Simulation summary

[PBEsol with spin–orbit coupling] Hf₃Se₂ (space group #139): ħω_ph at 50% of cumulative ρ(77 K) = 9.2 meV
[PBEsol with spin–orbit coupling] TaSiAs (space group #129): ħω_ph at 50% of cumulative ρ(77 K) = 15 meV
[r²SCAN] LaPd₂In (space group #194): ħω_ph at 50% of cumulative ρ(77 K) = 9.2 meV
[r²SCAN] MgNb₃Ru₄ (space group #139): ħω_ph at 50% of cumulative ρ(77 K) = 14 meV
[r²SCAN] hexagonal close-packed Al: ħω_ph at 50% of cumulative ρ(77 K) = 19 meV
[PBEsol with spin–orbit coupling] BaIr₂In₉ (space group #191): ħω_ph at 50% of cumulative ρ(77 K) = 6.9 meV
[PBEsol with spin–orbit coupling] YPt2Sn (space group P63/mmc): ħω_ph at 50% of cumulative ρ(77 K) = 11 meV
[PBEsol with spin–orbit coupling] YPdSn (space group #189): ħω_ph at 50% of cumulative ρ(77 K) = 11 meV
[r²SCAN] V₃Cu (space group #65): ħω_ph at 50% of cumulative ρ(77 K) = 21 meV
[PBEsol with spin–orbit coupling] HfZr₂C₃ (space group #164): ħω_ph at 50% of cumulative ρ(77 K) = 19 meV
[r²SCAN] BaRuP (space group #129): ħω_ph at 50% of cumulative ρ(77 K) = 9.9 meV
[r²SCAN] Y₄AsPSe₂ (space group #10): ħω_ph at 50% of cumulative ρ(77 K) = 16 meV
[PBEsol with spin–orbit coupling] HfRhIrZn (space group #216): ħω_ph at 50% of cumulative ρ(77 K) = 11 meV
[r²SCAN] Sr2AlSi3 (space group Imm2): ħω_ph at 50% of cumulative ρ(77 K) = 15 meV
[r²SCAN] Y4ZnTe3 (space group Cmmm): ħω_ph at 50% of cumulative ρ(77 K) = 12 meV
[r²SCAN] YZr₄N₄ (space group #87): ħω_ph at 50% of cumulative ρ(77 K) = 22 meV
[r²SCAN] BaPt₅ (space group #191): ħω_ph at 50% of cumulative ρ(77 K) = 9.9 meV
[r²SCAN] L21 Cu₂TiAl: ħω_ph at 50% of cumulative ρ(77 K) = 12 meV
[r²SCAN] YAlSi (space group #63): ħω_ph at 50% of cumulative ρ(77 K) = 18 meV
[r²SCAN] TaFeP (space group Pnma): ħω_ph at 50% of cumulative ρ(77 K) = 16 meV
[PBEsol with spin–orbit coupling] Ni₃Sn₄ (space group #12): ħω_ph at 50% of cumulative ρ(77 K) = 14 meV
[r²SCAN] YZr₂N₃ (space group #139): ħω_ph at 50% of cumulative ρ(77 K) = 18 meV
[r²SCAN] Ti₃N (space group #167): ħω_ph at 50% of cumulative ρ(77 K) = 22 meV
[r²SCAN] Nb₄NiP (space group #124): ħω_ph at 50% of cumulative ρ(77 K) = 17 meV